Simulation summary

ωB97M-V/C-PCM//B3LYP-D4 with no outer waters and a literature proton hydration energy gives the aqueous half-reaction [WOF(OH)2(H2O)2] + e⁻ ⇌ [WF(OH)4(H2O)]⁻ (remark: the same calculation in ωB97M-V/SMD missed its lab check) a standard reduction potential E° versus the standard hydrogen electrode of -1.10 V. r²SCAN+rVV10 gives rutile TiO2 with 1 Zn_Ti and 2 H_i per 16-f.u. cell (stress-free P-1 cell, most stable atomic arrangement found) (remark: not checked against measurements; the rutile cell can't hold a distortion that may lower it) an avg. bond distance for Ti of 1.949 Å, a shortest bond distance involving titanium of 1.823 Å, a Ti-site ECoN of 5.8, a maximum titanium offset with respect to its site in the ideal structure of 0.19 Å, an avg. bond distance for Zn of 2.058 Å and a shortest bond distance involving zinc of 2.039 Å. HSE06 on r²SCAN geometries gives a Ga atom (bonded to 4 O; 3.43 Å from the defect) at an O vacancy (charge 0; the missing O was bonded to 2 Ga and 2 Zn; nearest metals Ga at 1.6 Å, Ga at 1.8 Å, Zn at 2.5 Å, Zn at 2.6 Å and Zn at 2.8 Å) in amorphous Ga-Zn-O with Ga:Zn = 2:1 (remark: such values missed their lab check; a learned potential made the glass) a C_Q(⁷¹Ga) of 10.8 MHz. r²SCAN on HSE06 geometries gives a vanadium substitutional on Ga in zinc-blende gallium monoarsenide (space group F-43m) (charge -1, spin 3/2, about C3v symmetry, nucleus: As with 3 Ga at 2.42 to 2.44 Å and 1 V at 2.51 Å, 2.51 Å from the atom with the most spin, mean of 3 alike) an arsenic-75 quadrupolar coupling constant C_Q of -95.6 MHz and a Voronoi atomic spin population ρ of -0.010 electrons. HSE06 ΔSCF on r²SCAN geometries predicts that a complex of a Ti substitutional on Mg and an interstitial H atom in periclase (magnesium monoxide) (charge +1, atom: Mg with 1 H at 1.92 Å and 6 O at 2.05 to 2.26 Å, 1.9 Å from the defect) (remark: such values missed their lab check, which had only other elements; the frozen core may make Mg's shifts 10 to 20% too large) has a Mg 2p core-level shift relative to the perfect crystal of 0.74 eV. PBEsol ΔSCF on r²SCAN geometries gives a complex of a F substitutional on O and a Ti substitutional on Hf in m-hafnium(IV) oxide (charge +1, on the O site with 3 Hf at 2.04 to 2.14 Å, atom: Ti with 6 O at 1.89 to 2.27 Å and 1 F at 2.14 Å, part of the defect) (remark: such values missed their lab check, which had only other elements) a Ti 2p core-level binding energy shift relative to substitutional Ti on the Hf site in charge state 0 of 0.38 eV. ωB97M-V//r²SCAN+rVV10 predicts that the ligand transfer F* + AlCl(CH3)2 → CH3* + AlFCl(CH3), which hands CH3 to a top Al atom (originally bonded to 5 F) on (11-20) face of alpha-AlF3 (1.39 nm² slab cell) (remark: r2SCAN+rVV10 missed its lab check on barriers; a higher saddle may lie on the way; a lower path may exist; a more strongly bound state lies off this path) has an overall barrier height with desorption, max(E_j − E_i) for state j after state i of 2.37 eV. HSE06 predicts that wurtzite GaN co-doped with Ca (25% of cation sites) and Nb (12.5% of cation sites) (stress-free, Ga30Ca12Nb6N48 SQS supercell, one configuration, monodomain) (remark: not checked against measurements; functionals disagree widely) has a piezoelectric stress constant e33 of -0.12 C/m².